Computed values

transition-state theory on HSE06-D3(BJ)//r²SCAN+rVV10 run on a-Al2O3 (7.2 OH/nm²), reaction O-H* + AlMe2(OiPr) → O-AlMe2* + iPrOH (AlMe2(OiPr) = isopropoxodimethylaluminium) at a full inhibitor layer of (dimethylamino)trimethylsilane (bound by SiMe3(NMe2) + H* → SiC3H9* + C2H7N; 2.7 per nm²), 1.11 nm² supercell, gas pressure 10 Pa (remark: not checked against measurements; one patch of a glass that a learned potential made; the slab has a lower form; the top may be a constrained point on the way into the layer; with estimated vibrations) finished: log10 of the net rate per site in s⁻¹, ignoring competing reactions (150 °C) = -2.1, log10 of the net rate per site in s⁻¹, ignoring competing reactions (250 °C) = -2.5, log10 of the net rate per site in s⁻¹, ignoring competing reactions (350 °C) = -2.9
transition-state theory on HSE06-D3(BJ)//r²SCAN+rVV10 run on amorphous SiO2 carrying chemisorbed O-Ru(EtCp)* (from Ru(EtCp)(NC4H4) + O-H*, pyrrole eliminated), 4.1 OH per nm², reaction Ru(EtCp)* + H2 → RuH(EtCp)* + H* (with that H on an atom that held the fragment), 1.45 nm² supercell, gas pressure 10 Pa (remark: not checked against measurements; no saddle was found; one patch of a glass that a learned potential made; the precursor's own reaction is doubtful; the product can fall back, so it assumes a further step that takes 1 s; the slab has a lower form) finished: log10 of the net rate per site in s⁻¹, ignoring competing reactions (150 °C) = -16.4, log10 of the net rate per site in s⁻¹, ignoring competing reactions (250 °C) = -15.3, log10 of the net rate per site in s⁻¹, ignoring competing reactions (350 °C) = -14.5, log10 of the net rate per site in s⁻¹, ignoring competing reactions (450 °C) = -14.0
transition-state theory on rev-vdW-DF2//r²SCAN+rVV10 run on bare TiN(100) surface, reaction [C2H5S]* + Ru(tmm)(CO)3 → [C2H5S]Ru(tmm)(CO)2* + CO (Ru(tmm)(CO)3 = tricarbonyl(trimethylenemethane)ruthenium) at a full inhibitor layer of diethyl sulfide (bound by Et2S → C2H5S* + C2H5*; 2.2 per nm²), less one molecule per cell,, 1.78 nm² supercell, gas pressure 10 Pa (remark: not checked against measurements; a spectator ligand has slipped on or left its metal; an unconfirmed saddle; the separated products may be too high; the top may be a constrained point on the way into the layer; with estimated vibrations) finished: log10 of the net rate per site in s⁻¹, ignoring competing reactions (150 °C) = -10.3, log10 of the net rate per site in s⁻¹, ignoring competing reactions (250 °C) = -8.8, log10 of the net rate per site in s⁻¹, ignoring competing reactions (350 °C) = -7.8
transition-state theory on rev-vdW-DF2//r²SCAN+rVV10 run on bare Cu(111), reaction C2H2N3* + H2 → triazole + H* at a full inhibitor layer of 1,2,4-triazole (bound by triazole → C2H2N3* + ½ H2; 5.4 per nm²), 1.48 nm² cell, gas at 10 Pa (remark: r2SCAN+rVV10 missed its lab check on layers' densities and losses; a higher saddle may lie on the way; a lower path may exist; an unconfirmed saddle; the loss may only thin the layer; with estimated vibrations) finished: log10 of the net rate per site in s⁻¹, ignoring competing reactions (150 °C) = -9.1, log10 of the net rate per site in s⁻¹, ignoring competing reactions (250 °C) = -6.7, log10 of the net rate per site in s⁻¹, ignoring competing reactions (350 °C) = -4.9, log10 of the net rate per site in s⁻¹, ignoring competing reactions (450 °C) = -3.7
transition-state theory on ωB97M-V//r²SCAN+rVV10 run on a-HfO2 (6.7 OH/nm²), reaction HfCl4 → HfCl3* + Cl* at a full inhibitor layer of 1,3-dimethylimidazol-2-ylidene (bound by IMe + H* → C5H9N2*; 0.8 per nm²), 1.19 nm² supercell, gas pressure 10 Pa (remark: not checked against measurements; from a constrained structure, not a true saddle; in the adsorbed product the ligand only bridges to the surface; no saddle was found; one patch of a glass that a learned potential made; the product can fall back, so it assumes a further step that takes 1 s; with estimated vibrations) finished: log10 of the net rate per site in s⁻¹, ignoring competing reactions (150 °C) = -3.8, log10 of the net rate per site in s⁻¹, ignoring competing reactions (250 °C) = -2.9, log10 of the net rate per site in s⁻¹, ignoring competing reactions (350 °C) = -2.3
transition-state theory on optB88-vdW//r²SCAN+rVV10 run on bare Ru(0001), reaction RuO4 → RuO3* + O* at a full inhibitor layer of (dimethylamino)dimethyl(octyl)silane (bound by SiMe2(nOct)(NMe2) → SiC12H28N* + ½ H2; 1.9 per nm²), 1.57 nm² cell, gas at 10 Pa (remark: not checked against measurements; an unconfirmed saddle; its electronic state is in doubt; the adsorbed precursor is ionized, so this holds only at about one per cell; with estimated vibrations) finished: log10 of the net rate per site in s⁻¹, ignoring competing reactions (150 °C) = 4.3, log10 of the net rate per site in s⁻¹, ignoring competing reactions (250 °C) = 4.3, log10 of the net rate per site in s⁻¹, ignoring competing reactions (350 °C) = 4.2
transition-state theory on optB88-vdW//r²SCAN+rVV10 run on W(110) (clean surface), reaction [C2H3O2]* + Hf(MeCp)2Me2 → Me* + [C2H3O2]Hf(MeCp)2Me* (Hf(MeCp)2Me2 = dimethylbis(methylcyclopentadienyl)hafnium) at a full inhibitor layer of acetic acid (bound by AcOH → C2H3O2* + ½ H2; 7.4 per nm²), less one molecule per cell,, 1.48 nm² supercell, gas pressure 10 Pa (remark: not checked against measurements; from a constrained structure, not a true saddle; its electronic state is in doubt; the final products' energy is unknown; with estimated vibrations) finished: log10 of the net rate per site in s⁻¹, ignoring competing reactions (150 °C) = -45.8, log10 of the net rate per site in s⁻¹, ignoring competing reactions (250 °C) = -37.6, log10 of the net rate per site in s⁻¹, ignoring competing reactions (350 °C) = -32.1
transition-state theory on rev-vdW-DF2//r²SCAN+rVV10 run on native Mo oxide modelled as amorphous MoO3 at an OH density of 4.1 nm⁻², after the reaction O-H* + MoO2Br2 → O-MoO2Br* + HBr, reaction MoO2Br* + H2 → (MoO2Br·H2)* (with its H-H bond parted), 1.46 nm² supercell, gas pressure 10 Pa (remark: not checked against measurements; a structure isn't fully relaxed; one patch of a glass that a learned potential made; the path was followed in a higher electronic state; the precursor's own reaction is doubtful; with estimated vibrations) finished: log10 of the net rate per site in s⁻¹, ignoring competing reactions (150 °C) = -16.9, log10 of the net rate per site in s⁻¹, ignoring competing reactions (250 °C) = -13.2, log10 of the net rate per site in s⁻¹, ignoring competing reactions (350 °C) = -10.7, log10 of the net rate per site in s⁻¹, ignoring competing reactions (450 °C) = -9.0